First-principles data

crystal  symmetry  method  result
La2Mn3Sb3O14  C2/m  r2SCAN+U  electron effective mass 2.20 m_0
Ba3Ca2Mg2Au4  P-3m1, trigonal  r²SCAN  worst-axis resistivity scaling figure of merit ρ_0 × λ 36.4 ×10⁻¹⁶ Ω m²